Calculated properties

crystal  case  method  remark  result
clean (110)-oriented RuAl surface  F atom (bonded to Al and Ru of the surface) of reacted WF6 (split into F4W (on Al and Ru) and 2 × F (on Al and Ru)), coverage 1.00 per nm²  r²SCAN+rVV10  other products may be lower  bond length F-Al (to the surface) 1.77 Å; bond length F-Ru (to the surface) 2.20 Å; height above the adsorbate-free surface's top heavy atom 1.5 Å
a-Al2O3 (7.2 F/nm²)  surface F atom (bonded to Al, and to Al of the adsorbate; 0.6 Å below the adsorbate-free surface's top heavy atom; one of 2 alike) beside reacted AlMe3 (split into C2H6Al (on F) and CH3 (on Al)), coverage 0.90 per nm²  r²SCAN+rVV10  one small patch, and a learned potential made the glass; the surface is metastable, as it has a lower form; other products may be lower  bond length F-Al 1.80 Å; bond length F-Al (to the adsorbate) 1.82 Å
clean (10-10)-oriented AlN surface  F atom (bonded to Al of the surface) of reacted CF2 (split into CF (on Al and N) and F (on Al)), coverage 1.08 per nm²  r²SCAN+rVV10  other products may be lower  bond length F-Al (to the surface) 1.66 Å; height above the adsorbate-free surface's top heavy atom 1.7 Å
clean (110)-oriented NiAl surface  F atom (bonded to Al of the surface) of reacted CF (split into C (on Al and Ni) and F (on Al)), coverage 1.08 per nm²  r²SCAN+rVV10  other products may be lower  bond length F-Al (to the surface) 1.67 Å; height above the adsorbate-free surface's top heavy atom 2.1 Å